Within r2SCAN-D4//ωB97X-D3(BJ), the reaction FeI(CO)3(g) + e⁻ → FeI(CO)2(g) + CO⁺(g) + 2e⁻ (remark: not checked against measurements; a ground state's spin is unsure) is found to have a thermochemical threshold Eth(0 K) of 15.27 eV.

the gas-phase dissociative electron attachment e⁻ + Ru(allyl)(cod) → Ru(allyl)⁻ + cod (cod: 1,5-cyclooctadiene) was studied in B2GP-PLYP-D3(BJ)//ωB97X-D3(BJ) (remark: not checked against measurements; a ground state's spin is unsure; lacks the spin-orbit correction), where its thermochemical threshold Eth(0 K) equals 2.98 eV.

the gas-phase DEA reaction LaCl3(C2H4) + e⁻ → LaCl2(C2H4)⁻ + Cl was studied in PBE0-D3(BJ)//ωB97X-D3(BJ) (remark: not checked against measurements), where its thermochemical threshold Eth(0 K) equals 2.99 eV.

Within B2GP-PLYP-D3(BJ)//ωB97X-D3(BJ), the gas-phase dissociative electron attachment e⁻ + POF → PF + O⁻ (remark: not checked against measurements) is found to have a thermochemical threshold Eth(0 K) of 5.55 eV.

Within r2SCAN-D4//ωB97X-D3(BJ), the gas-phase dissociative ionization e⁻ + Co(MeCp) → Co + MeCp⁺ + 2 e⁻ (remark: not checked against measurements; a ground state's spin is unsure) is found to have a thermochemical threshold Eth(0 K) of 10.56 eV.

Within B2GP-PLYP-D3(BJ)//ωB97X-D3(BJ), the gas-phase dissociative ionization e⁻ + Al(NEt2)3 → Al(NEt2)2⁺ + NEt2 + 2 e⁻ (remark: not checked against measurements) is found to have a thermochemical threshold Eth(0 K) of 9.46 eV.

Within r2SCAN-D4//ωB97X-D3(BJ), the dissociative attachment process e + TaI4 → I⁻ + TaI3 in the gas phase (remark: not checked against measurements; a ground state's spin is unsure) is found to have a thermochemical threshold Eth(0 K) of 0.16 eV.

Within B2GP-PLYP-D3(BJ)//ωB97X-D3(BJ), the gas-phase DEA reaction NiF(OH) + e⁻ → Ni(OH)⁻ + F (remark: not checked against measurements; a ground state's spin is unsure) is found to have a thermochemical threshold Eth(0 K) of 4.29 eV.

the dissociative attachment process e + BrNO → O⁻ + NBr in the gas phase was studied in r2SCAN-D4//ωB97X-D3(BJ) (remark: not checked against measurements), where its thermochemical threshold Eth(0 K) equals 4.07 eV.

Within CCSD(T)//ωB97X-D3(BJ), the gas-phase ion-pair formation e⁻ + AlCl3(NHMe2) → AlCl3⁻ + HNMe2⁺ + e⁻ (remark: not checked against measurements) is found to have a thermochemical threshold Eth(0 K) of 8.86 eV.

Within B2GP-PLYP-D3(BJ)//ωB97X-D3(BJ), the gas-phase ion-pair formation e⁻ + EtCpH → EtCp⁺ + H⁻ + e⁻ (parent molecule: 1-ethylcyclopentadiene) (remark: not checked against measurements; a ground state's spin is unsure) is found to have a thermochemical threshold Eth(0 K) of 10.66 eV.

the process e⁻ + In(O2CH)2 → In(O2CH)⁻ + O2CH (DEA, gas phase) was studied in CCSD(T)//ωB97X-D3(BJ) (remark: not checked against measurements), where its thermochemical threshold Eth(0 K) equals 2.00 eV.

the gas-phase dissociative ionization e⁻ + Ge2 → Ge⁺ + Ge + 2 e⁻ (parent molecule: digermanium) was studied in ωB97M-V//ωB97X-D3(BJ) (remark: not checked against measurements; an atom's spin-orbit lowering may be too small), where its thermochemical threshold Eth(0 K) equals 10.25 eV.

Within B2GP-PLYP-D3(BJ)//ωB97X-D3(BJ), the gas-phase DEA reaction CBr3I + e⁻ → CBr3⁻ + I (remark: not checked against measurements) is found to have a thermochemical threshold Eth(0 K) of -0.57 eV.

the gas-phase dissociative electron attachment e⁻ + SH(NEt2) → S(NEt2)⁻ + H was studied in B2GP-PLYP-D3(BJ)//ωB97X-D3(BJ) (remark: not checked against measurements), where its thermochemical threshold Eth(0 K) equals 1.60 eV.

the gas-phase ion-pair formation e⁻ + SiPhF2 → SiF2⁻ + Ph⁺ + e⁻ was studied in ωB97M-V//ωB97X-D3(BJ) (remark: not checked against measurements), where its thermochemical threshold Eth(0 K) equals 9.90 eV.